Calculated properties

[LAK on r2SCAN geometries] amorphous InGaZnO4, Zn atom (bonded to 5 O; 3.62 Å from the defect) at an O vacancy (charge +2; the missing O was bonded to 3 In and 1 Ga; nearest metals In at 2.2 Å, Ga at 2.4 Å, In at 2.4 Å, In at 2.6 Å and Ga at 3.4 Å) (remark: such values missed their lab check; a learned potential made the glass): ⁶⁷Zn quadrupolar coupling constant C_Q = 38.8 MHz